First-principles data

According to rev-vdW-DF2, an ordered monolayer of the carboxylic acid C9H18O2 (R-COOH → RCOO* + ½ H2, R = octyl) on bare Pt(111) (4.28 molecules per nm², 2 per cell) (remark: this kind of calculation missed its lab check; such changes were mostly too negative) has a work-function modification Δϕ due to the coating of -2.08 eV.
According to DFT-r2SCAN, an In atom (bonded to 6 O; 3.05 Å from the defect) at an O vacancy holding two H (charge +2; as one H on metal and a hydroxyl; the missing O was bonded to 4 In; nearest metals In at 1.9 Å, In at 2.0 Å, In at 2.4 Å, In at 2.6 Å and In at 3.3 Å) in amorphous In-Zn oxide (In:Zn = 2:1) (remark: such values missed their lab check, which had only other elements; a learned potential made the glass; includes a lasting rearrangement of the glass) has a ¹¹⁵In NQCC (C_Q) of -100 MHz and an EFG asymmetry parameter η of 0.85.
According to optB86b-vdW on r²SCAN geometries, Os impurity in elemental tantalum (Ta) (#229) (remark: the same calculation in r2SCAN missed its lab check on differences between solutes) has an equilibrium E_a for diffusion via vacancies, from the ground-state site of 5.04 eV.
At the ωB97X-D3(BJ) level, the TS of the protolysis GeCl(NH2)3(g) + NH3(g) → Ge(NH2)4(g) + HCl(g) (step 1 of 2 along the singlet reaction coordinate) shows a H–Cl separation for the bond created by the reaction of 2.10 Å and a hydrogen-chlorine bond order from Mayer analysis for the bond that the reaction forms of 0.18.
According to DFT-r2SCAN, an O atom (bonded to 4 In; 3.59 Å from the defect) at an O vacancy holding two H (charge +2; as one H on metal and a hydroxyl; the missing O was bonded to 2 In and 1 Zn; nearest metals Zn at 1.9 Å, In at 2.3 Å, In at 2.5 Å, Zn at 2.7 Å and In at 3.4 Å) in amorphous InZnO_x (In/Zn = 5/1) (remark: such values missed their lab check; a learned potential made the glass) has a C_Q (e²qQ/h) of ¹⁷O of 3.52 MHz and an EFG asymmetry parameter η of 0.67.
According to optB88-vdW//rev-vdW-DF2, the reaction CH3OH* → CH2OH* + H* on Ir(111) precovered with 1.9 (EtCp) per nm² (1.61 nm² cell) (remark: not checked against measurements) has a reaction energy relative to isolated adsorbed species, without coadsorbate interactions of 0.06 eV.
According to r²SCAN with semicore states, a Zn atom (bonded to 4 O at 1.96 to 2.07 Å) in amorphous InZnO_x (In/Zn = 1/2) (quenched sample no. 7, free of defects) (remark: such values missed their lab check; a learned potential made the glass) has a C_Q(⁶⁷Zn) of 44.4 MHz.
According to binary-encounter-Bethe (BEB) theory on G0W0 levels//ωB97X-D3(BJ), gaseous GeHF3 (name: trifluorogermane) (remark: not checked against measurements) has a total electron impact ionisation cross-section at 200 eV of 5.76 Å², a total electron impact ionisation cross-section at 500 eV of 3.76 Å² and a total electron impact ionisation cross-section at 1000 eV of 2.38 Å².
At the ωB97X-D3(BJ) level, the gas-phase ligand exchange TaHBr4 + AlH3 → TaH2Br3 + AlH2Br shows an internuclear separation of the reacting Ta–Br bond in the first reactant of 2.41 Å, a Mayer bond index for the Ta-Br bond that reacts in the first reactant of 1.21, a Ta partial charge in the first reactant (Hirshfeld scheme) of 0.47 e, an internuclear distance of the reacting Al–H bond in the second reactant of 1.59 Å, a second-reactant Mayer bond order for the Al–H bond that undergoes reaction of 0.95 and a Hirshfeld charge of the aluminum atom in the second reactant of 0.49 e.
According to ωB97X-D3(BJ), the transition state of the gas-phase ligand exchange Ti(CH3)2CpCl + Al(CH3)3 → Ti(CH3)3Cp + Al(CH3)2Cl (singlet path) has an incipient Al–Cl bond distance of 2.42 Å and a Mayer bond order of the developing aluminum–chlorine bond of 0.40.
At the DFT-HSE06 level, Mg on Zr's site next to Y on Zr's site in monoclinic ZrO2 (P21/c) (in its lowest form at each charge) (remark: the pair may not be bound; its two charges lie on unlike sites or axes; not checked against measurements) shows a (−1/−3) defect level above the top of the valence band of 1.63 eV, a pressure coefficient of ε(-1/-3) − E_V of 9 meV/GPa and a pressure coefficient of the (-1/-3) transition level relative to the conduction band, as depth below the CBM of -13 meV/GPa.
At the RPBE level, diffusion of the Sn_Ta-V_Ta complex in WC-type tantalum(III) nitride (path: the lowest for long-range travel) (remark: a rival form or path lies close; not checked against measurements) shows a lowest eigenvalue of the saddle-point elastic dipole tensor relative to the orientation-averaged ground state (positive for lattice expansion) of -1.9 eV, a middle eigenvalue of ΔP = P_saddle − ⟨P_ground state⟩, with ⟨ ⟩ the average over orientations (positive for lattice expansion) of 3.5 eV and a largest eigenvalue of ΔP_ij = P_ij(saddle) − ⟨P_ij(ground state)⟩ averaged over orientations (positive for lattice expansion) of 15.9 eV.
According to LAK with a full core hole on r²SCAN geometries, an O atom (neighbours Ga at 1.81 Å (which has 4 O), Ga at 1.93 Å (5 O), Ga at 1.95 Å (5 O)) in amorphous GaZnO_x (Ga/Zn = 5/1) (melt-quench model no. 2, without defects, 1 eV smearing, energy calibration from the experimental ZnO peak position) (remark: not checked against measurements; a learned potential made the glass) has an O K-edge XANES peak height (absolute cross section, peak 1 of 4) of 1.17 Mb, an O K-edge XAS peak cross-section (peak 2 of 4) of 0.92 Mb, an O K-edge absorption cross section at the 3rd of 4 peaks of 0.58 Mb and an O K-edge NEXAFS peak height (absolute cross section, 4th of 4 peaks) of 0.40 Mb.
At the r²SCAN+rVV10 level, isolated Nb atom on defective free-standing ML 1T-SnS2 (one V_S, upper S sublayer) (binding site reached from above, in-plane periodic sheet, 47 atoms per cell excluding the adatom) shows an absolute HOMO level on the vacuum scale, atom side of -5.75 eV and an E_LUMO − E_vac (atom side) of -5.09 eV.
According to r²SCAN+rVV10, a bilayer of GaSe-type GaInSe2 (Se-Ga-In-Se from the bottom) on ZrSe2 with its upper layer shifted 7/12 of the cell's long diagonal from AbC CbbC stacking (stacking letters from the bottom up, uppercase anions and lowercase cations, common strained lattice, AbC AccA at a shift of 1/3) (remark: not checked against measurements) has an energy relative to AbC AccA stacking of 18.97 meV per unit cell, a spacing of the atomic planes bounding the van der Waals gap of 3.286 Å and an electrostatic potential step Δφ across the slab (vacuum above minus below) of -288.2 mV.
According to DFT-r2SCAN, an As vacancy near the interface of pseudomorphic Al0.25Ga0.75As on GaAs(001) (2.1 Å into the Al0.25Ga0.75As from interface 1, at a site bonded to 1 Al + 3 Ga, Fermi level at the VBM of GaAs, against grey As) (remark: one site in one model; not converged with the cell's size; not checked against measurements) has a formation energy, charge state -1 of 4.23 eV, a formation energy, charge state -2 of 5.07 eV and a formation energy, charge state -3 of 5.90 eV.
At the DFT-r2SCAN level, interstitial H in amorphous In-Sb-O with an In/Sb atomic ratio of 5/1 (in charge state +1, bonded as H–O(In)3 with O–In distances 2.19, 2.26, 2.27 Å, next O 2.39 Å from H) (remark: a learned potential made the glass; this method's wavenumbers just missed their lab check) shows a harmonic ν(O-H) of 3666 cm^-1, an O–H bond distance of 0.971 Å and a net atomic charge of H from Bader analysis of 0.57 e.
According to DFT-r2SCAN, the (P_Si–F_O) defect complex in zircon (ZrSiO4) (charge 0, Cs symmetry, atom: the defect's P, with 3 O and 1 Si as neighbours) has an Einstein frequency along the stiffest axis (all other atoms fixed) of 716 cm^-1, an Einstein wavenumber along the intermediate principal axis (all other atoms fixed) of 578 cm^-1 and an Einstein wavenumber along the softest principal axis (all other atoms fixed) of 573 cm^-1.
At the DFT-r2SCAN level, Ru substituting for Al at the Σ5 (210)[001] symmetric tilt grain boundary in CsCl-type NiAl (5.45 solute atoms per nm²) shows a shortest Ru–Ni interatomic distance of 2.56 Å, a shortest Ru–Al interatomic distance of 2.62 Å, a nearest-neighbor Ru-Ru distance (shortest) of 2.86 Å, a Bader partial charge on the Ru solute of -1.04 e and a solute-induced expansion normal to the boundary (relative to the clean boundary) of -0.13 Å.
At the optB86b-vdW on r²SCAN geometries level, vacancy-assisted Cr migration in titanium diboride (TiB2) (#191) (substitutional on the Ti site, paired with a Ti vacancy, chemical potentials limited by the elemental phases or spontaneous vacancy formation, competing compounds neglected) (remark: the same calculation in r2SCAN missed its lab check; may not be converged with the cell's size; diffusion in real samples may be far faster) shows an activation energy of diffusion with equilibrium vacancies, Ti-rich of 10.50 eV and an activation energy of diffusion with equilibrium vacancies, B-rich of 7.21 eV.
According to rev-vdW-DF2, the reaction MoO2(acac)2* → MoO2(CH3C(O)CC(CH3)O)(acac)* + H* on Mo(110) precovered with 5.7 CH3 per nm² (1.75 nm² cell, acac: acetylacetonate) (remark: this method missed its lab check on clean surfaces' barriers) has an E_TS − E_IS, with the adsorbed reactant as initial state of 0.63 eV, a transition-state energy referenced to the vapour-phase reactant of -3.24 eV and a ΔE_a,app (covered − clean), with gas-phase reference states of 2.16 eV.
At the DFT-r2SCAN level, wurtzite AlN with Zn on 12.5% of the cation sites and W on 4.17% of the cation sites (stress-free, one quasi-random Al40Zn6W2N48 cell, uniform polarization reversal through the layered hexagonal structure) (remark: the same calculation in r2SCAN+rVV10 missed its lab check; real films switch at far lower fields) shows a theoretical intrinsic coercivity from the steepest slope of the polarization-reversal path, forward of 25.5 MV/cm and an intrinsic coercive field for backward switching, from the steepest slope of the energy path of 25.5 MV/cm.
At the RPBE ΔSCF on r²SCAN+rVV10 geometries level, an N atom (bonded to 2 C and Al) of intact adsorbed Al(NMe2)3 on Si-terminated bare CoSi2(111) surface (outermost trilayer Si-Co-Si) (surface concentration Γ = 0.91 nm⁻²) (remark: its lab check passed, but had no case like this; the hole is probably overscreened in this small cell) shows a N 1s BE (vs. E_F, one-point calibration to experiment) of 397.69 eV.
At the ωB97M-V/SMD//B3LYP-D4 level, hydrolysis of the Ti–O bond in the TiO2 cluster model Ti(OH)F2-OTi(OH)3 by H2O in aqueous solution (hydrolysis in pure water, 3 additional explicit water molecules) (remark: this method missed its lab check; the metal has fewer neighbors than in many solids, so may react far more easily than its film; the metal may hold too few waters; ωB97M-V's barriers on metals are below measured ones; forms with a further bridge, which can be much lower, were left out) shows a Gibbs free energy barrier at 25 °C (largest rise from the reactants or any preceding minimum) of 41.0 kJ mol⁻¹ and a per-bond log10 TST rate (rate in s⁻¹) in water alone at T = 25 °C of 5.6.
At the DFT-HSE06 level, the (Y_Hf–Ti_Hf) defect complex in hafnium zirconate (HfZrO4) (#7) (polar orthorhombic, layer-by-layer Hf/Zr ordering on (001), defect charge 0, total spin 1/2, defect point group ≈ C1) (remark: a lower, rearranged state exists) shows a summed spin population Σρ(Hf) of -0.01 electrons, a summed spin population Σρ(O) of 1.06 electrons, a summed spin population Σρ(Ti) of -0.04 electrons, a summed spin population Σρ(Y) of 0.00 electrons and a summed spin population Σρ(Zr) of -0.01 electrons.
At the r²SCAN+rVV10 level, a neutral O atom on Sb's site in adsorbate-free GaSb(110) (surface cell area 1.58 nm²) (remark: includes a rearrangement of the surface) shows a q_Bader(O), first atomic layer of -1.29 e.
According to DFT-HSE06, N-vacancy defect near the interface between HfO2 and GaN(0001) (3.5 Å into the GaN from interface 2 (N-face (000-1) GaN against HfO2), site bonded to 4 Ga) (remark: one site in one model; a metastable level; this method missed its lab check; includes rebonding) has a trap energy E_T − E_v in GaN band-edge reference, vertical transition +3 → +2 of 1.89 eV, a reorganization energy in the final charge state, q = +3 → +2 of 1.04 eV, a trap energy E_T − E_v in GaN band-edge reference, vertical transition +2 → +3 of -0.12 eV, a reorganization energy in the final charge state, q = +2 → +3 of 0.98 eV and a ΔQ between the relaxed geometries of charge states +3 and +2 of 4.0 amu^½ Å.
At the transition-state theory with Eckart tunneling on ωB97M-V//ωB97X-D3(BJ) level, gas-phase ligand exchange between SiF4 and TiCl4 to form SiClF3 and TiCl3F (remark: not checked against measurements) shows a base-10 logarithm of the limiting high-pressure rate constant k_∞ in cm³ molecule⁻¹ s⁻¹ at 100 °C of -26.8, a base-10 logarithm of the limiting high-pressure rate constant k_∞ in cm³ molecule⁻¹ s⁻¹ at 200 °C of -24.1, a base-10 logarithm of the limiting high-pressure rate constant k_∞ in cm³ molecule⁻¹ s⁻¹ at 300 °C of -22.3 and a base-10 logarithm of the limiting high-pressure rate constant k_∞ in cm³ molecule⁻¹ s⁻¹ at 400 °C of -21.0.
At the HSE06-D3(BJ)//r²SCAN+rVV10 level, the etch step (*N)2SiF2 + HF(g) → (*N)SiF3 + *NH (HF breaking the Si-N back bond; once the site has reacted with 1 HF; the site also has a dative bond to *NH2) on β-Si3N4(0001) with 6.0 NH2 and 6.0 NH per nm² (1.50 nm² cell) (remark: not checked against measurements; other bonds change too) shows an energy of reaction at the most stable site found, referenced to the separated reactants of -1.41 eV.
At the DFT-HSE06 level, the point defect Sb_Li in rhombohedral lithium metaniobate (#161) (atoms exchanged with reservoirs of the pure elements) (remark: not checked against measurements) shows an energy of defect formation with the Fermi level at the gap centre of 0.81 eV.
At the r²SCAN+rVV10 level, the polar Pca2₁ phase of HfO2 with 6.25 cat.% In and compensating vacancies on 1.56% of O sites (polar-phase (001) in-plane lattice, ε_∥ = 0%, this phase in its lowest-energy epitaxial orientation, single quasirandom Hf30In2O63 supercell) shows an effective coordination of In atoms of 6.1, a mean bond length around In of 2.179 Å, an effective coordination of Hf atoms of 6.7, a mean bond length around Hf of 2.129 Å, an effective coordination of O atoms of 3.4 and a mean bond length around O of 2.131 Å.
At the PBE0-D3(BJ)/SMD//B3LYP-D4 level, hydrolysis of the In–As bond in the InAs cluster model In(OH)2(H2O)-AsH2 by H2O in aqueous solution (1 extra explicit H2O, pure water with no added etchant, hydrolytic mechanism) (remark: this method missed its lab check; the metal has fewer neighbors than in many solids, so may react far more easily than its film; the metal may hold too few waters; ωB97M-V's barriers on metals are below measured ones) shows a Gibbs free energy barrier at 25 °C (largest rise from the reactants or any preceding minimum) of 95.0 kJ mol⁻¹ and a per-bond log10 TST rate (rate in s⁻¹) in water alone at T = 25 °C of -3.8.